Relaxed structures from a DFT study of Nb on Si's site at the C core of the basal 90° Shockley partial in SiC (P63mc)

They can include metastable forms and reference structures, such as a clean host or a free molecule. Learned potentials proposed many of the starting structures, and made any amorphous part.

The defect in the dipole's cell (C448NbSi447, charge -1, net moment 2 μB), relaxed in r2SCAN:
896
Lattice="19.5527 -20.1928 -1.5565 17.7566 20.1928 1.5522 0 0 12.3107" pbc="T T T"
C 8.889 -5.501 -0.064
C 17.572 -17.964 -0.014
Si 19.363 -17.342 -0.01
C 19.451 -15.448 -0.011
Si 15.938 -14.793 -0.012
Si 21.241 -14.824 -0.013
C 15.97 -12.903 -0.012
C 21.282 -12.92 -0.014
Si 14.206 -12.272 -0.012
Si 19.512 -12.287 -0.013
Si 24.854 -12.311 -0.021
C 14.204 -10.399 -0.013
C 19.52 -10.395 -0.012
C 24.865 -10.397 -0.015
Si 12.429 -9.787 -0.014
Si 17.743 -9.764 -0.011
Si 23.085 -9.756 -0.013
Si 28.434 -9.761 -0.017
C 12.411 -7.914 -0.02
C 17.721 -7.872 -0.01
C 23.076 -7.844 -0.01
C 28.442 -7.83 -0.009
Si 8.883 -7.349 -0.036
Si 14.171 -7.278 -0.013
Si 19.49 -7.24 -0.01
Si 24.859 -7.199 -0.009
Si 30.235 -7.206 -0.017
C 14.13 -5.402 -0.01
C 19.438 -5.351 -0.008
C 24.83 -5.285 -0.003
C 30.26 -5.287 -0.021
Si 10.643 -4.875 -0.023
Si 5.403 -4.817 -0.02
Si 15.876 -4.748 -0.006
Si 21.203 -4.706 -0.009
Si 32.08 -4.689 -0.012
Si 26.619 -4.619 0.031
C 10.65 -3.042 -0.015
C 5.477 -2.937 -0.015
C 15.781 -2.861 0.002
C 21.09 -2.811 -0.011
C 32.16 -2.783 -0.017
Si 13.997 -2.257 0.007
Si 3.779 -2.242 0.011
Si 19.27 -2.197 -0.005
Si 24.644 -2.116 0.012
Si 30.373 -2.107 -0.029
C 13.812 -0.382 0.036
C 19.066 -0.313 -0.002
C 36.003 -0.304 -0.006
C 26.565 -2.683 0.091
C 4.03 -0.352 0.072
Si 5.904 0.237 0.119
Si 12.033 0.222 0.128
C 11.855 2.063 0.186
Si 27.171 0.538 0.371
Si 9.402 0.209 1.192
C 8.067 -3.028 1.361
Si 25.082 0.535 1.404
C 8.983 2.099 1.385
C 20.218 -17.979 1.534
Si 22.027 -17.362 1.537
C 22.114 -15.465 1.529
C 16.803 -15.431 1.526
Si 23.918 -14.851 1.52
Si 18.582 -14.807 1.526
C 13.327 -12.881 1.527
C 18.621 -12.911 1.526
C 23.951 -12.938 1.521
Si 16.856 -12.279 1.526
Si 22.178 -12.295 1.524
C 11.55 -10.409 1.525
C 16.859 -10.396 1.526
C 22.19 -10.394 1.526
C 27.54 -10.407 1.522
Si 9.773 -9.805 1.523
Si 15.084 -9.773 1.526
Si 20.409 -9.761 1.527
Si 25.762 -9.756 1.524
C 9.764 -7.941 1.51
C 15.063 -7.891 1.525
C 20.391 -7.861 1.529
C 25.762 -7.831 1.529
Si 11.528 -7.32 1.524
Si 16.824 -7.255 1.529
Si 22.168 -7.226 1.529
Si 27.55 -7.189 1.534
C 6.255 -5.459 1.516
C 11.506 -5.46 1.527
C 16.774 -5.371 1.532
C 22.12 -5.331 1.531
C 27.557 -5.267 1.547
Si 8.027 -4.875 1.456
Si 13.24 -4.783 1.53
Si 18.528 -4.725 1.532
Si 23.893 -4.676 1.534
Si 29.384 -4.656 1.532
C 2.879 -2.874 1.542
C 13.166 -2.897 1.543
C 18.418 -2.834 1.535
C 23.778 -2.781 1.536
C 29.453 -2.758 1.533
Si 6.367 -2.36 1.524
Si 11.389 -2.313 1.532
Si 16.615 -2.216 1.543
Si 21.942 -2.175 1.533
Si 33.114 -2.173 1.527
C 21.7 -0.293 1.531
C 33.355 -0.28 1.5
Si 19.901 0.329 1.541
Si 35.155 0.337 1.523
Si 29.925 0.395 1.524
C 19.738 2.221 1.543
Si 10.792 2.764 1.541
Si 21.478 2.866 1.54
Si 31.856 2.895 1.543
C 5.242 4.697 1.536
C 10.697 4.665 1.533
C 16.084 4.717 1.544
C 21.404 4.75 1.545
C 31.92 4.781 1.542
Si 7.057 5.306 1.503
Si 12.477 5.315 1.534
Si 17.848 5.358 1.544
Si 28.428 5.46 1.548
C 7.074 7.232 1.528
C 12.448 7.231 1.539
C 17.806 7.254 1.544
C 23.123 7.284 1.547
C 28.428 7.324 1.542
Si 10.654 7.855 1.536
Si 16.017 7.87 1.543
Si 21.345 7.888 1.544
Si 26.653 7.918 1.547
C 10.66 9.778 1.543
C 16.01 9.766 1.545
C 21.331 9.765 1.542
C 26.645 9.778 1.538
Si 14.23 10.403 1.544
Si 19.559 10.396 1.543
Si 24.869 10.385 1.539
C 14.252 12.311 1.547
C 19.571 12.286 1.544
C 24.866 12.251 1.534
Si 16.039 12.929 1.546
Si 21.345 12.897 1.541
C 16.093 14.824 1.549
C 21.384 14.777 1.543
Si 17.888 15.449 1.549
Si 27.661 -2.093 1.607
C 11.143 -0.442 1.609
C 1.332 -0.318 1.552
C 16.409 -0.333 1.562
Si 3.138 0.302 1.569
Si 14.591 0.289 1.59
C 3.329 2.193 1.556
C 14.445 2.181 1.577
C 30.082 2.289 1.558
C 24.916 2.387 1.551
Si 5.156 2.794 1.55
Si 16.188 2.825 1.559
Si 26.666 2.992 1.602
C 26.668 4.848 1.573
Si 23.152 5.405 1.551
C 17.998 17.345 1.555
Si 16.251 17.994 1.551
C 28.156 -0.238 1.738
C 6.734 -0.525 1.754
C 8.27 -0.523 2.466
Si 8.804 -2.353 2.903
Si 8.882 -7.339 3.045
C 8.875 -5.482 3.019
Si 24.685 -2.12 3.044
C 24.416 -0.237 3.001
C 30.817 -0.248 3.014
Si 22.56 0.36 3.049
Si 7.948 2.723 2.961
C 7.955 4.645 3.023
C 17.565 -17.963 3.064
Si 19.355 -17.34 3.067
C 19.447 -15.446 3.065
Si 15.949 -14.78 3.066
Si 21.237 -14.821 3.064
C 15.976 -12.895 3.066
C 21.279 -12.919 3.063
Si 14.209 -12.274 3.067
Si 19.51 -12.287 3.065
Si 24.856 -12.313 3.057
C 14.207 -10.402 3.066
C 19.519 -10.395 3.066
C 24.867 -10.398 3.063
Si 12.432 -9.792 3.063
Si 17.741 -9.765 3.067
Si 23.085 -9.757 3.065
Si 28.434 -9.761 3.064
C 12.418 -7.924 3.058
C 17.72 -7.873 3.068
C 23.077 -7.845 3.068
C 28.442 -7.83 3.074
Si 14.173 -7.281 3.063
Si 19.489 -7.241 3.068
Si 24.86 -7.2 3.068
Si 30.235 -7.206 3.075
C 14.133 -5.406 3.064
C 19.436 -5.352 3.071
C 24.833 -5.289 3.069
C 30.261 -5.288 3.084
Si 5.407 -4.818 3.064
Si 10.614 -4.832 3.05
Si 15.874 -4.744 3.071
Si 21.201 -4.708 3.07
Si 32.086 -4.697 3.074
Si 26.622 -4.621 3.076
C 5.49 -2.942 3.072
C 10.569 -2.945 3.06
C 15.772 -2.852 3.078
C 21.084 -2.816 3.071
C 32.18 -2.801 3.078
C 26.573 -2.688 3.079
Si 3.78 -2.248 3.079
Si 13.978 -2.244 3.086
Si 19.267 -2.199 3.075
Si 30.411 -2.111 3.07
C 3.964 -0.35 3.108
C 13.704 -0.365 3.141
C 19.057 -0.316 3.075
C 35.992 -0.302 3.075
Si 5.761 0.241 3.143
Si 0.494 0.321 3.093
Si 17.259 0.313 3.089
Si 32.56 0.362 3.051
C 6.062 2.131 3.063
C 11.67 2.117 3.119
C 17.099 2.205 3.092
C 22.364 2.247 3.081
C 32.706 2.256 3.076
C 27.528 2.378 3.148
Si 13.468 2.778 3.094
Si 18.843 2.845 3.084
Si 24.077 2.93 3.101
Si 34.48 2.872 3.075
Si 29.277 3 3.093
C 13.386 4.68 3.081
C 18.753 4.732 3.082
C 24.037 4.802 3.101
C 29.301 4.853 3.082
Si 9.766 5.28 3.061
Si 15.164 5.333 3.082
Si 20.508 5.375 3.083
Si 25.787 5.446 3.107
Si 31.071 5.438 3.081
C 9.759 7.211 3.076
C 15.127 7.239 3.082
C 20.469 7.264 3.083
C 25.773 7.312 3.09
Si 7.979 7.861 3.068
Si 13.334 7.859 3.08
Si 18.687 7.879 3.082
Si 23.997 7.905 3.085
Si 29.312 7.921 3.082
C 13.334 9.769 3.083
C 18.675 9.766 3.082
C 23.985 9.77 3.079
Si 11.554 10.419 3.081
Si 16.899 10.399 3.083
Si 22.212 10.391 3.08
C 11.569 12.346 3.085
C 16.919 12.298 3.084
C 22.217 12.27 3.079
Si 18.698 12.917 3.084
Si 23.99 12.868 3.073
Si 13.366 12.951 3.084
C 18.75 14.807 3.086
C 13.41 14.853 3.085
Si 20.535 15.426 3.084
Si 15.219 15.467 3.087
C 15.324 17.366 3.088
Si 18.904 17.978 3.095
Si 11.816 0.219 3.195
Si 27.876 0.565 3.443
Si 8.337 0.216 4.292
C 8.052 -3.007 4.494
Si 29.969 0.541 4.472
C 8.794 2.083 4.498
C 20.216 -17.978 4.602
Si 22.022 -17.359 4.603
C 22.112 -15.463 4.599
C 16.801 -15.433 4.605
Si 18.581 -14.808 4.606
Si 23.917 -14.849 4.593
C 13.324 -12.887 4.606
C 18.621 -12.912 4.605
C 23.95 -12.937 4.595
Si 16.856 -12.279 4.606
Si 22.178 -12.295 4.601
C 11.551 -10.409 4.603
C 16.859 -10.396 4.606
C 22.19 -10.394 4.604
C 27.539 -10.409 4.599
Si 9.774 -9.807 4.598
Si 15.084 -9.772 4.605
Si 20.409 -9.76 4.605
Si 25.762 -9.755 4.603
C 9.766 -7.945 4.583
C 15.062 -7.889 4.604
C 20.393 -7.86 4.607
C 25.761 -7.829 4.608
Si 11.528 -7.321 4.589
Si 16.824 -7.254 4.606
Si 22.171 -7.223 4.607
Si 27.545 -7.18 4.613
C 6.255 -5.464 4.596
C 11.507 -5.46 4.582
C 16.772 -5.37 4.609
C 22.127 -5.325 4.608
C 27.534 -5.243 4.625
Si 8.018 -4.866 4.555
Si 13.247 -4.795 4.604
Si 18.527 -4.725 4.61
Si 23.905 -4.669 4.607
Si 29.338 -4.605 4.609
C 2.885 -2.867 4.619
C 13.18 -2.917 4.614
C 18.414 -2.833 4.613
C 23.813 -2.766 4.599
C 29.336 -2.63 4.605
Si 11.411 -2.365 4.628
Si 6.372 -2.298 4.607
Si 16.612 -2.215 4.618
Si 21.954 -2.173 4.603
Si 33.124 -2.174 4.608
C 1.351 -0.318 4.639
C 16.413 -0.33 4.625
C 21.702 -0.293 4.58
C 33.355 -0.281 4.606
Si 14.599 0.289 4.643
Si 19.902 0.329 4.603
Si 35.152 0.338 4.616
Si 25.123 0.387 4.6
C 3.358 2.189 4.631
C 14.413 2.18 4.627
C 19.739 2.221 4.618
C 24.963 2.285 4.633
C 30.14 2.392 4.621
Si 10.69 2.685 4.606
Si 5.2 2.782 4.624
Si 16.175 2.824 4.623
Si 21.475 2.866 4.618
Si 31.89 2.938 4.617
C 10.657 4.622 4.611
C 5.253 4.688 4.613
C 16.082 4.714 4.62
C 21.403 4.752 4.621
C 26.666 4.835 4.649
C 31.94 4.81 4.618
Si 7.066 5.293 4.586
Si 12.457 5.292 4.616
Si 17.848 5.357 4.62
Si 23.147 5.418 4.627
Si 28.428 5.449 4.631
C 7.079 7.223 4.604
C 12.439 7.216 4.618
C 17.805 7.253 4.621
C 23.12 7.292 4.624
C 28.428 7.317 4.623
Si 10.654 7.853 4.614
Si 16.016 7.869 4.62
Si 21.343 7.891 4.622
Si 26.654 7.916 4.626
C 10.66 9.775 4.618
C 16.009 9.766 4.621
C 21.33 9.768 4.62
C 26.645 9.775 4.615
Si 14.23 10.404 4.621
Si 19.558 10.397 4.621
Si 24.869 10.385 4.617
C 14.251 12.313 4.623
C 19.571 12.287 4.622
C 24.867 12.254 4.611
Si 16.039 12.93 4.623
Si 21.346 12.898 4.619
C 16.093 14.825 4.625
C 21.386 14.777 4.621
Si 17.888 15.45 4.626
C 17.997 17.348 4.632
Si 16.248 17.995 4.629
Si 27.381 -2.064 4.674
C 6.587 -0.403 4.686
Si 3.173 0.298 4.664
Si 26.672 2.974 4.676
C 11.022 -0.539 4.839
C 26.897 -0.232 4.799
C 9.477 -0.556 5.514
Si 8.97 -2.384 5.97
C 17.572 -17.965 6.14
Si 19.362 -17.342 6.143
C 19.451 -15.448 6.143
Si 15.938 -14.793 6.144
Si 21.241 -14.824 6.142
C 15.97 -12.903 6.143
C 21.282 -12.921 6.141
Si 14.206 -12.272 6.143
Si 19.512 -12.287 6.143
Si 24.853 -12.312 6.134
C 14.205 -10.4 6.143
C 19.52 -10.395 6.143
C 24.865 -10.398 6.141
Si 12.429 -9.787 6.142
Si 17.743 -9.764 6.144
Si 23.085 -9.756 6.143
Si 28.434 -9.761 6.14
C 12.411 -7.915 6.137
C 17.721 -7.872 6.145
C 23.076 -7.844 6.146
C 28.442 -7.829 6.146
Si 8.882 -7.352 6.119
Si 14.171 -7.279 6.143
Si 19.49 -7.24 6.146
Si 24.859 -7.199 6.147
Si 30.235 -7.206 6.138
C 8.887 -5.506 6.091
C 14.13 -5.404 6.147
C 19.438 -5.351 6.148
C 30.259 -5.287 6.134
Si 10.641 -4.887 6.136
Si 5.405 -4.814 6.132
Si 15.874 -4.745 6.149
Si 21.203 -4.706 6.146
Si 32.079 -4.689 6.143
C 10.648 -3.061 6.146
C 5.483 -2.93 6.133
C 21.09 -2.811 6.144
C 32.16 -2.783 6.138
Si 19.27 -2.197 6.15
Si 30.373 -2.107 6.126
C 24.239 -0.261 6.104
C 36.002 -0.304 6.147
C 30.639 -0.215 6.079
Si 22.496 0.351 6.13
Si 32.492 0.372 6.124
C 11.693 2.121 6.128
Si 7.954 2.722 6.093
C 7.957 4.646 6.125
Si 9.764 5.284 6.147
Si 7.979 7.861 6.146
C 24.83 -5.286 6.152
Si 26.619 -4.618 6.186
C 15.774 -2.856 6.157
C 26.565 -2.683 6.247
Si 3.784 -2.239 6.163
Si 13.986 -2.249 6.16
Si 24.644 -2.116 6.168
C 13.787 -0.364 6.185
C 4.044 -0.347 6.223
C 19.066 -0.313 6.152
Si 11.986 0.231 6.226
Si 0.489 0.323 6.164
Si 17.252 0.313 6.165
C 6.089 2.14 6.18
C 17.093 2.205 6.158
C 22.355 2.246 6.153
C 32.694 2.258 6.155
C 27.517 2.355 6.227
Si 13.476 2.792 6.156
Si 18.841 2.842 6.157
Si 24.072 2.935 6.155
Si 29.269 2.948 6.175
Si 34.476 2.869 6.157
C 13.389 4.688 6.157
C 18.752 4.73 6.159
C 24.034 4.804 6.159
C 29.295 4.821 6.168
Si 15.166 5.337 6.158
Si 20.508 5.374 6.16
Si 25.786 5.444 6.181
Si 31.064 5.427 6.159
C 9.759 7.214 6.15
C 15.128 7.241 6.158
C 20.469 7.263 6.16
C 25.773 7.311 6.167
Si 13.335 7.858 6.158
Si 18.687 7.879 6.16
Si 23.997 7.904 6.163
Si 29.312 7.922 6.159
C 13.336 9.767 6.158
C 18.675 9.766 6.159
C 23.985 9.77 6.157
Si 11.556 10.415 6.158
Si 16.899 10.399 6.16
Si 22.212 10.39 6.158
C 11.575 12.334 6.162
C 16.918 12.298 6.161
C 22.217 12.269 6.157
Si 13.369 12.948 6.163
Si 18.699 12.918 6.161
Si 23.991 12.866 6.152
C 13.416 14.849 6.167
C 18.75 14.808 6.163
Si 20.536 15.43 6.162
Si 15.222 15.466 6.165
C 15.33 17.364 6.168
Si 18.908 17.98 6.173
Si 5.924 0.243 6.276
Si 27.172 0.538 6.526
Si 9.399 0.207 7.373
C 8.064 -3.032 7.515
Si 8.026 -4.877 7.611
Si 25.083 0.535 7.559
C 8.968 2.095 7.577
C 20.218 -17.981 7.686
Si 22.027 -17.364 7.687
C 22.113 -15.467 7.682
C 16.804 -15.431 7.681
Si 23.918 -14.854 7.675
Si 18.583 -14.808 7.681
C 13.327 -12.881 7.683
C 18.622 -12.911 7.681
C 23.952 -12.94 7.676
Si 16.857 -12.28 7.681
Si 22.179 -12.296 7.68
C 11.55 -10.409 7.681
C 16.859 -10.396 7.682
C 22.19 -10.394 7.682
C 27.538 -10.404 7.677
Si 9.773 -9.805 7.679
Si 15.084 -9.773 7.682
Si 20.409 -9.762 7.683
Si 25.761 -9.754 7.68
C 9.764 -7.941 7.666
C 15.063 -7.891 7.681
C 20.392 -7.862 7.684
C 25.761 -7.83 7.685
Si 11.528 -7.32 7.682
Si 16.824 -7.255 7.684
Si 22.168 -7.226 7.685
Si 27.549 -7.189 7.69
C 6.254 -5.46 7.669
C 11.507 -5.46 7.686
C 16.774 -5.371 7.687
C 22.12 -5.331 7.687
C 27.557 -5.267 7.702
Si 13.24 -4.783 7.685
Si 18.528 -4.725 7.687
Si 23.893 -4.676 7.689
Si 29.384 -4.656 7.688
C 2.879 -2.874 7.692
C 13.166 -2.896 7.698
C 18.417 -2.833 7.689
C 23.778 -2.781 7.691
C 29.454 -2.758 7.688
Si 6.363 -2.363 7.678
Si 11.39 -2.31 7.68
Si 16.614 -2.215 7.697
Si 21.942 -2.175 7.688
Si 33.114 -2.173 7.682
C 11.149 -0.436 7.741
C 1.33 -0.319 7.702
C 16.406 -0.332 7.712
C 21.7 -0.293 7.686
C 33.355 -0.28 7.655
Si 3.135 0.301 7.716
Si 14.586 0.292 7.735
Si 19.901 0.329 7.696
Si 35.155 0.336 7.678
Si 29.925 0.395 7.68
C 3.323 2.193 7.694
C 14.431 2.182 7.69
C 19.737 2.221 7.697
C 30.082 2.289 7.713
C 24.916 2.387 7.707
Si 5.148 2.795 7.684
Si 10.776 2.766 7.662
Si 16.18 2.825 7.694
Si 21.477 2.866 7.695
Si 31.856 2.895 7.699
C 5.24 4.698 7.685
C 10.693 4.668 7.683
C 16.083 4.716 7.697
C 21.404 4.75 7.7
C 26.669 4.848 7.729
C 31.92 4.781 7.698
Si 7.056 5.305 7.666
Si 12.474 5.315 7.7
Si 17.847 5.357 7.697
Si 23.152 5.405 7.706
Si 28.428 5.46 7.703
C 7.074 7.231 7.68
C 12.447 7.231 7.697
C 17.805 7.253 7.698
C 23.123 7.283 7.702
C 28.428 7.324 7.698
Si 10.653 7.855 7.694
Si 16.017 7.87 7.698
Si 21.345 7.888 7.699
Si 26.653 7.917 7.703
C 10.66 9.778 7.695
C 16.01 9.767 7.698
C 21.331 9.765 7.697
C 26.645 9.777 7.693
Si 14.23 10.403 7.698
Si 19.559 10.396 7.698
Si 24.868 10.384 7.695
C 24.866 12.249 7.689
C 14.252 12.311 7.701
C 19.571 12.287 7.699
Si 16.039 12.929 7.701
Si 21.346 12.898 7.696
C 16.093 14.824 7.703
C 21.386 14.779 7.697
Si 17.888 15.449 7.703
C 17.998 17.345 7.708
Si 16.251 17.994 7.706
Si 27.661 -2.093 7.763
Si 26.666 2.992 7.757
C 6.725 -0.529 7.907
C 28.156 -0.239 7.894
C 8.253 -0.534 8.628
Si 8.795 -2.354 9.059
C 11.788 2.088 9.098
Si 7.868 2.707 9.12
C 17.568 -17.964 9.22
Si 19.359 -17.342 9.223
C 19.448 -15.448 9.221
Si 15.949 -14.78 9.221
Si 21.239 -14.824 9.22
C 15.977 -12.896 9.222
C 21.28 -12.92 9.219
Si 14.209 -12.274 9.223
Si 19.511 -12.288 9.22
Si 24.858 -12.314 9.212
C 14.207 -10.402 9.222
C 19.52 -10.395 9.222
C 24.866 -10.399 9.218
Si 12.432 -9.791 9.219
Si 17.742 -9.766 9.222
Si 23.086 -9.757 9.22
Si 28.434 -9.762 9.219
C 12.418 -7.924 9.215
C 17.72 -7.874 9.223
C 23.076 -7.845 9.223
C 28.442 -7.829 9.229
Si 8.883 -7.336 9.2
Si 14.173 -7.279 9.219
Si 19.489 -7.241 9.224
Si 24.859 -7.2 9.223
Si 30.235 -7.206 9.231
C 8.877 -5.477 9.175
C 14.133 -5.403 9.221
C 19.436 -5.352 9.226
C 24.832 -5.289 9.225
C 30.261 -5.287 9.239
Si 5.403 -4.823 9.217
Si 10.616 -4.821 9.208
Si 15.875 -4.745 9.226
Si 21.201 -4.708 9.225
Si 32.086 -4.697 9.229
Si 26.622 -4.621 9.231
C 5.481 -2.952 9.221
C 10.569 -2.924 9.217
C 15.776 -2.855 9.233
C 21.084 -2.816 9.226
C 32.18 -2.801 9.233
C 26.573 -2.688 9.234
Si 3.773 -2.253 9.232
Si 13.985 -2.245 9.24
Si 19.267 -2.198 9.23
Si 24.685 -2.12 9.2
Si 30.411 -2.111 9.225
C 19.055 -0.315 9.228
C 35.992 -0.302 9.229
C 24.415 -0.237 9.156
C 30.818 -0.248 9.17
Si 0.494 0.32 9.246
Si 17.255 0.313 9.241
Si 22.559 0.36 9.205
Si 32.56 0.361 9.207
C 5.997 2.124 9.195
C 17.089 2.205 9.237
C 22.362 2.247 9.237
C 32.707 2.256 9.231
Si 13.493 2.791 9.224
Si 18.837 2.844 9.234
Si 34.481 2.871 9.231
Si 29.277 3 9.248
C 7.947 4.638 9.18
C 13.395 4.691 9.234
C 18.751 4.732 9.236
C 29.301 4.853 9.238
Si 9.77 5.278 9.234
Si 15.165 5.339 9.238
Si 20.507 5.375 9.238
Si 31.071 5.438 9.237
C 9.752 7.222 9.221
C 15.131 7.244 9.237
C 20.469 7.263 9.237
C 25.773 7.312 9.246
Si 7.98 7.864 9.223
Si 13.337 7.863 9.24
Si 18.687 7.879 9.237
Si 23.997 7.905 9.241
Si 29.312 7.921 9.237
C 13.335 9.773 9.237
C 18.674 9.766 9.237
C 23.985 9.77 9.235
Si 11.554 10.418 9.237
Si 16.899 10.399 9.237
Si 22.212 10.39 9.236
C 11.569 12.345 9.24
C 16.918 12.298 9.239
C 22.216 12.269 9.235
Si 18.698 12.917 9.239
Si 23.99 12.867 9.228
Si 13.366 12.951 9.239
C 18.749 14.807 9.241
C 13.41 14.852 9.24
Si 20.534 15.425 9.238
Si 15.219 15.467 9.242
C 15.324 17.366 9.243
Si 18.903 17.978 9.247
C 3.945 -0.357 9.258
C 13.723 -0.372 9.291
Si 5.733 0.232 9.292
Si 11.86 0.238 9.301
C 27.529 2.378 9.304
Si 24.076 2.93 9.257
C 24.036 4.802 9.256
Si 25.786 5.446 9.262
Si 27.876 0.565 9.599
Si 8.254 0.188 10.453
Si 29.969 0.541 10.628
C 9.766 -7.943 10.739
Si 11.528 -7.317 10.744
C 11.506 -5.454 10.737
Si 8.016 -4.865 10.71
C 8.044 -3.007 10.65
C 21.7 -0.293 10.735
C 8.509 2 10.657
Si 7.065 5.289 10.741
C 20.218 -17.979 10.762
Si 22.025 -17.361 10.766
C 22.113 -15.465 10.758
C 16.802 -15.433 10.76
Si 23.918 -14.852 10.75
Si 18.582 -14.809 10.761
C 13.323 -12.887 10.762
C 18.622 -12.912 10.76
C 23.952 -12.939 10.751
Si 16.857 -12.279 10.761
Si 22.179 -12.296 10.756
C 11.55 -10.408 10.758
C 16.859 -10.396 10.761
C 22.19 -10.394 10.759
C 27.537 -10.405 10.755
Si 9.774 -9.805 10.753
Si 15.084 -9.772 10.76
Si 20.41 -9.761 10.76
Si 25.761 -9.754 10.757
C 15.062 -7.889 10.759
C 20.393 -7.86 10.762
C 25.76 -7.828 10.763
Si 16.824 -7.255 10.761
Si 22.171 -7.223 10.762
Si 27.545 -7.179 10.768
C 6.253 -5.465 10.752
C 16.774 -5.372 10.764
C 22.127 -5.325 10.764
C 27.534 -5.243 10.781
Si 13.245 -4.788 10.759
Si 18.528 -4.725 10.765
Si 23.905 -4.669 10.762
Si 29.338 -4.605 10.764
C 2.882 -2.87 10.775
C 13.179 -2.907 10.769
C 18.416 -2.834 10.769
C 23.812 -2.766 10.754
C 29.336 -2.63 10.76
Si 6.351 -2.315 10.762
Si 11.412 -2.327 10.782
Si 16.615 -2.215 10.773
Si 21.953 -2.173 10.758
Si 33.125 -2.174 10.764
Si 27.381 -2.064 10.829
C 6.533 -0.442 10.838
C 1.345 -0.32 10.795
C 16.417 -0.332 10.781
C 33.356 -0.282 10.762
Si 3.163 0.294 10.82
Si 14.604 0.29 10.798
Si 19.899 0.328 10.757
Si 35.153 0.337 10.772
Si 25.122 0.387 10.755
C 3.344 2.184 10.788
C 14.423 2.181 10.781
C 19.732 2.221 10.772
C 24.963 2.285 10.788
C 30.14 2.392 10.776
Nb 10.618 2.451 10.82
Si 5.179 2.776 10.778
Si 16.177 2.825 10.777
Si 21.47 2.866 10.773
Si 31.89 2.938 10.772
Si 26.672 2.974 10.831
C 5.249 4.684 10.768
C 10.665 4.706 10.76
C 16.085 4.717 10.775
C 21.401 4.752 10.776
C 26.666 4.835 10.804
C 31.94 4.81 10.773
Si 12.444 5.295 10.77
Si 17.848 5.358 10.776
Si 23.146 5.417 10.782
Si 28.428 5.449 10.786
C 7.08 7.223 10.759
C 12.45 7.23 10.774
C 17.807 7.254 10.776
C 23.119 7.291 10.779
C 28.428 7.317 10.778
Si 10.654 7.845 10.771
Si 16.019 7.872 10.775
Si 21.343 7.891 10.777
Si 26.653 7.916 10.781
C 10.659 9.774 10.774
C 16.01 9.768 10.776
C 21.329 9.767 10.775
C 26.645 9.776 10.771
Si 14.23 10.405 10.776
Si 19.557 10.396 10.776
Si 24.87 10.386 10.772
C 14.251 12.314 10.778
C 19.57 12.285 10.777
C 24.867 12.255 10.766
Si 16.039 12.93 10.778
Si 21.344 12.896 10.775
C 16.093 14.825 10.78
C 21.383 14.774 10.775
Si 17.888 15.45 10.78
C 17.997 17.348 10.786
Si 16.248 17.994 10.784
C 11.024 -0.477 11.01
C 26.896 -0.232 10.955
C 9.459 -0.543 11.664
Si 8.967 -2.378 12.121
C 30.639 -0.215 12.234
Si 7.89 2.718 12.237
C 24.238 -0.261 12.259
Si 0.49 0.322 12.322
Si 17.251 0.312 12.323
Si 22.495 0.351 12.285
Si 32.493 0.372 12.279
C 17.088 2.205 12.321
C 22.353 2.246 12.307
C 32.695 2.257 12.31
Si 13.523 2.797 12.344
Si 18.838 2.842 12.315
Si 24.071 2.935 12.31
Si 29.269 2.948 12.331
Si 34.477 2.868 12.313
C 7.95 4.644 12.28
C 13.4 4.694 12.312
C 18.752 4.73 12.315
C 24.033 4.804 12.314
C 29.295 4.821 12.323
Si 9.77 5.278 12.282
Si 15.168 5.342 12.312
Si 20.508 5.374 12.316
Si 25.786 5.444 12.336
Si 31.064 5.427 12.314
C 9.754 7.223 12.318
C 15.133 7.245 12.314
C 20.469 7.263 12.316
C 25.773 7.311 12.322
Si 7.981 7.863 12.303
Si 13.338 7.862 12.309
Si 18.687 7.879 12.315
Si 23.997 7.904 12.318
Si 29.312 7.923 12.314
C 13.337 9.771 12.315
C 18.674 9.766 12.315
C 23.985 9.77 12.312
Si 11.556 10.413 12.313
Si 16.899 10.399 12.316
Si 22.212 10.39 12.313
C 11.574 12.334 12.318
C 16.918 12.298 12.317
C 22.216 12.268 12.312
Si 13.368 12.948 12.319
Si 18.698 12.918 12.316
Si 23.99 12.866 12.307
C 13.416 14.849 12.322
C 18.749 14.807 12.318
Si 20.535 15.427 12.317
Si 15.222 15.466 12.321
C 15.33 17.364 12.324
Si 18.905 17.978 12.329
C 6.042 2.133 12.355
C 27.517 2.355 12.382
